Simulation summary

GGA-PBEsol predicts that the ScZrTiAl (1 0 0) surface in P4/nmm (8.3 Å film) has a calculated band gap of 0.00 eV.
HSE predicts that the (10-10) surface of Nb2Mn3Al in P63/mmc (4.2 Å film) has a calculated band gap of 0.00 eV.
HSE gives the Mg4Au3Cu (11-20) surface in R-3m (4.6 Å film) a calculated band gap of 0.00 eV.
HSE gives the B19 TiAu (1 0 0) surface (4.6 Å film) a calculated band gap of 0.00 eV.